Relaxed structures from a DFT study of the gas-phase insertion Sn(CH3)4 + GeH2 → Sn(GeH2CH3)(CH3)3

They can include metastable forms and fragments. Learned potentials proposed many of the starting structures.

A free molecule (4 C, 1 Ge, 14 H and 1 Sn atoms, singlet), relaxed in ωB97X-D3(BJ):
20
pbc="F F F"
Sn 0.483 0.289 -0.417
C -0.971 1.519 -1.39
H -0.501 2.441 -1.762
H -1.422 0.99 -2.242
H -1.774 1.798 -0.691
C 1.333 1.413 1.192
H 2.106 0.827 1.712
H 0.559 1.692 1.922
H 1.795 2.335 0.807
C 2.03 -0.171 -1.818
H 1.625 -0.729 -2.675
H 2.489 0.757 -2.191
H 2.814 -0.782 -1.346
C -2.055 -1.36 1.772
H -2.541 -2.262 2.17
H -1.634 -0.79 2.614
H -2.819 -0.738 1.282
Ge -0.642 -1.828 0.499
H 0.385 -2.738 1.207
H -1.259 -2.662 -0.645
